Calculated properties

compound, symmetry, theory, result
Pb9O4Br10, P4/n, r2SCAN with spin–orbit coupling, valence spin splitting 0.00 meV; valence spin splitting coefficient α 0.00 eV Å; conduction spin splitting 0.00 meV; conduction spin splitting coefficient α 0.00 eV Å
NaNbO2F2, P21/c, r2SCAN with spin–orbit coupling, valence spin splitting 0.00 meV; valence spin splitting coefficient α 0.00 eV Å; conduction spin splitting 0.00 meV; conduction spin splitting coefficient α 0.00 eV Å
orthorhombic PdS2, Pbca, r2SCAN with spin–orbit coupling, valence spin splitting 0.00 meV; valence spin splitting coefficient α 0.00 eV Å; conduction spin splitting 0.00 meV; conduction spin splitting coefficient α 0.00 eV Å
Na3PoF, Pm-3m, r2SCAN with spin–orbit coupling, valence spin splitting 0.00 meV; valence spin splitting coefficient α 0.00 eV Å; conduction spin splitting 0.00 meV; conduction spin splitting coefficient α 0.00 eV Å
ZnAl2Te2Se2, P1, r2SCAN with spin–orbit coupling, valence spin splitting 0.00 meV; valence spin splitting coefficient α 0.06 eV Å; conduction spin splitting 0.00 meV; conduction spin splitting coefficient α 0.14 eV Å
SnGe2As4, P-42m, r2SCAN with spin–orbit coupling, valence spin splitting 0.00 meV; valence spin splitting coefficient α 0.15 eV Å; conduction spin splitting 0.00 meV; conduction spin splitting coefficient α 0.21 eV Å
RbAs4O6F, P6/mmm, r2SCAN with spin–orbit coupling, valence spin splitting 0.00 meV; valence spin splitting coefficient α 0.00 eV Å; conduction spin splitting 0.00 meV; conduction spin splitting coefficient α 0.00 eV Å
RbTaCl6, C2/c, r2SCAN with spin–orbit coupling, valence spin splitting 0.00 meV; valence spin splitting coefficient α 0.00 eV Å; conduction spin splitting 0.00 meV; conduction spin splitting coefficient α 0.00 eV Å
GaAsO4, I-4, r2SCAN with spin–orbit coupling, valence spin splitting 0.00 meV; conduction spin splitting 0.00 meV
KGaSiO4, P31c, r2SCAN with spin–orbit coupling, valence spin splitting 0.00 meV; conduction spin splitting 0.00 meV
Ag5SbS4Br2, Amm2, r2SCAN with spin–orbit coupling, valence spin splitting 9 meV; conduction spin splitting 0.00 meV; conduction spin splitting coefficient α 0.16 eV Å
AlSe, P63mc, r2SCAN with spin–orbit coupling, valence spin splitting 0.00 meV; conduction spin splitting 0.00 meV
Tl2MgO4, Imma, r2SCAN with spin–orbit coupling, valence spin splitting 0.00 meV; valence spin splitting coefficient α 0.00 eV Å; conduction spin splitting 0.00 meV; conduction spin splitting coefficient α 0.00 eV Å
K2NaInH6, Fm-3m, r2SCAN with spin–orbit coupling, valence spin splitting 0.00 meV; valence spin splitting coefficient α 0.00 eV Å; conduction spin splitting 0.00 meV; conduction spin splitting coefficient α 0.00 eV Å
C7H24NNaO5S2, P-1, r2SCAN with spin–orbit coupling, valence spin splitting 0.00 meV; valence spin splitting coefficient α 0.00 eV Å; conduction spin splitting 0.00 meV; conduction spin splitting coefficient α 0.00 eV Å
Pb3Se2I2, C2/m, r2SCAN with spin–orbit coupling, valence spin splitting 0.00 meV; valence spin splitting coefficient α 0.00 eV Å; conduction spin splitting 0.00 meV; conduction spin splitting coefficient α 0.00 eV Å